Relaxed structures from a DFT study of the gas-phase abstraction Sc(acac)3 + CH3 → Sc(CH3C(O)CHC(CH2)O)(acac)2 + CH4; acac: acetylacetonate

They can include metastable forms and fragments. Learned potentials proposed many of the starting structures.

A free molecule (15 C, 20 H, 6 O and 1 Sc atoms, doublet), relaxed in ωB97X-D3(BJ):
42
pbc="F F F"
Sc 0.038 0.126 -0.136
C 1.831 3.59 -2.095
H 1.549 3.319 -3.115
H 2.39 4.51 -1.912
C 1.457 2.728 -1.012
O 0.802 1.654 -1.284
C 1.835 3.111 0.298
H 2.395 4.038 0.423
C 1.524 2.358 1.453
C 1.972 2.848 2.809
H 1.088 2.969 3.453
H 2.523 3.797 2.758
H 2.608 2.077 3.271
O 0.875 1.272 1.437
C -4.074 1.653 0.444
H -3.774 2.688 0.672
H -4.345 1.621 -0.623
H -4.946 1.38 1.053
C -2.893 0.741 0.671
O -1.848 1.013 0.001
C -2.999 -0.327 1.579
H -3.941 -0.466 2.109
C -1.947 -1.228 1.836
C -2.146 -2.345 2.833
H -3.149 -2.343 3.279
H -1.967 -3.307 2.329
H -1.389 -2.248 3.627
O -0.809 -1.18 1.279
C -0.74 -2.593 -3.536
H -1.724 -2.93 -3.173
H -0.922 -1.798 -4.275
H -0.219 -3.431 -4.017
C 0.033 -2.01 -2.377
O -0.522 -1.037 -1.777
C 1.284 -2.55 -2.03
H 1.664 -3.39 -2.611
C 2.075 -2.052 -0.978
C 3.411 -2.69 -0.68
H 4.196 -1.921 -0.755
H 3.407 -3.049 0.361
H 3.645 -3.523 -1.356
O 1.75 -1.077 -0.234

The reactants' complex (16 C, 24 H, 6 O and 1 Sc atoms, doublet), relaxed in ωB97X-D3(BJ):
47
pbc="F F F"
Sc 0.073 -0.43 0.032
C -2.38 -2.652 2.962
H -1.611 -2.625 3.749
H -3.374 -2.537 3.414
H -2.309 -3.635 2.471
C -2.072 -1.578 1.947
O -0.936 -1.66 1.383
C -3.022 -0.576 1.678
H -3.969 -0.603 2.216
C -2.819 0.446 0.733
C -3.906 1.463 0.481
H -3.503 2.469 0.678
H -4.183 1.428 -0.584
H -4.797 1.293 1.1
O -1.759 0.587 0.047
C 2.059 2.171 3.013
H 2.687 3.072 2.987
H 1.16 2.365 3.618
H 2.609 1.352 3.5
C 1.632 1.718 1.638
O 0.9 0.68 1.601
C 2.04 2.443 0.504
H 2.661 3.327 0.65
C 1.664 2.099 -0.808
C 2.087 2.973 -1.962
H 1.184 3.455 -2.371
H 2.517 2.345 -2.756
H 2.805 3.749 -1.665
O 0.956 1.088 -1.107
C 3.412 -3.271 -0.566
H 4.202 -2.506 -0.513
H 3.344 -3.739 0.428
H 3.684 -4.029 -1.313
C 2.099 -2.593 -0.874
O 1.731 -1.699 -0.049
C 1.369 -2.969 -2.016
H 1.779 -3.745 -2.661
C 0.129 -2.398 -2.361
C -0.592 -2.865 -3.602
H -0.047 -3.651 -4.14
H -1.588 -3.236 -3.315
H -0.746 -2.001 -4.267
O -0.456 -1.494 -1.688
C -1.18 3.991 -0.554
H -0.398 4.426 0.072
H -1.26 2.905 -0.647
H -1.878 4.646 -1.082
